| crystal | space group | method | result |
|---|---|---|---|
| hexagonal InSbSn | #186 | PET-MAD-S 1.6 (machine-learned potential) | lowest zone-centre optic mode frequency (negative when imaginary) 42.74 cm⁻¹ |
| orthorhombic Ga2In3N5 | #44 | r2SCAN | lowest zone-centre optic mode frequency (negative when imaginary) 83.42 cm⁻¹; lattice thermal conductivity (κxx + κyy + κzz)/3 at room temperature 59.05 W/m-K; lattice thermal conductivity (κxx + κyy + κzz)/3 at room temperature with one isotope per element 61.35 W/m-K |
| Cs2SrCaI2Br4 | I4/mmm | vdW-DF-cx | lowest zone-centre optic mode frequency (negative when imaginary) -37.95 cm⁻¹ |
| orthorhombic Cd2Fe | #63 | SevenNet-0 (machine-learned potential) | lowest zone-centre optic mode frequency (negative when imaginary) -60.48 cm⁻¹ |